1. (110) Nb₄Mn₅Al surface in P4/mmm, 8.6 Å film: BEEF-vdW mean density of states in a window of roughly ±0.2 eV centred on EF 0.904 states/eV per atom, spin polarization near the Fermi level -34.31 %, maximum atom-resolved spin moment 2.207 μB
2. Y₆BiP₂Te₃ in P1̄, Zr_Y defect (next to 1 Bi, 2 P and 3 Te), 1 in 18: LDA (remark: doubtful: it includes the strain energy of another functional's geometry) substitution energy E_sub 1.3 eV
3. Sn2PO4Cl in Ama2, As substituting for O (site 3 of 3), 1 in 24: WC net spin magnetic moment per cell 1 μB, maximum atom-resolved spin moment 0.559 μB
4. La₂NiPtO₆ in C2/m, Bi_Ni defect, 1 in 4: SOGGA (remark: not the ground state) computed largest gap near EF 0.324 eV, computed HOMO-LUMO energy gap ΔEHL 0.000 eV
5. (112̄0) barium hexafluorosilicate surface in R3̄m, 7.2 Å film: PBEsol ionization potential 8.8 eV
6. SrSnO3 in Cmcm, Bi substituting for Sn, 1 in 6: r²SCAN+rVV10 (remark: doubtful: the moment doesn't fit the electron count, so bands are partly filled on this k-mesh) net spin magnetic moment per cell 0.778 μB, maximum atom-resolved spin moment 0.102 μB
7. Cu₈Ni₄InSn₃ in I4mm: HISS mean density of states in a window of roughly ±0.4 eV centred on EF 0.300 states/eV per atom
8. LaBS₃ in P2₁/m: PBEsol incompressibility 47 GPa
9. Pd₇Au in Fm3̄m, Ni_Pd defect (next to 2 Au and 10 Pd), 1 in 28: PBEsol lattice parameter a 7.788 Å, ⟨d⟩ from the doped site to its 12 NNs 2.719 Å, volumetric strain based on volume per atom -0.676 %
10. Au3AgZn4 in R-3m: HSE06 computed band gap 0.0 eV
11. Ta3In in Pm-3n: SevenNet-0 (machine-learned potential) ΔEf 0.1 eV/atom
12. Sb5Se8 in F-43m, (001) surface, 11.7 Å film: HSE06 E_vac − EF 4.8 eV